DFT results

formula; case; theory; remark; effective coordination number of Y; mean bond distance of Y to its bonded neighbours [Å]; effective coordination number of Hf; mean bond distance of Hf to its bonded neighbours [Å]; effective coordination number of O; mean bond distance of O to its bonded neighbours [Å]
tetragonal (P42/nmc) phase of HfO2 doped with Y on 12.5% of cation sites, with 3.12% of the O sites vacant for charge compensation; in-plane lattice fixed to the polar phase's (111) plane at -2% biaxial strain, most stable orientation of this phase, one Hf28Y4O62 special quasirandom structure; r²SCAN+rVV10; the tetragonal cell is distorted, and is tetragonal only on average; 7.7; 2.321; 6.8; 2.133; 3.5; 2.151